First-principles data

Ag3BaSb2 in C2/m was studied in LDA (remark: doubtful: it includes the strain energy of another functional's geometry), where its E_form equals -0.38 eV/atom.
ordered PdSe0.5Te1.25S0.25 in P1 was studied in MS-PBEl (remark: doubtful: it includes the strain energy of another functional's geometry), where its E_form equals -0.23 eV/atom.
Sn2Pb3STe4 in Imm2 was studied in GGA-PBEsol, where its E_form equals -0.36 eV/atom.
Al4AgNi7Ti4 in P-43m was studied in r²SCAN, where its E_form equals -0.54 eV/atom.